First-principles data

## Cu3NbTe2S2 (Cmm2)
r2SCAN results
specific heat at constant volume at 298 K: 0.308 J/g·K